HSE06 predicts that LuAl(BO3)2 [R-3] (remark: without LO-TO splitting) has a top zone-centre optical mode of 1282 1/cm.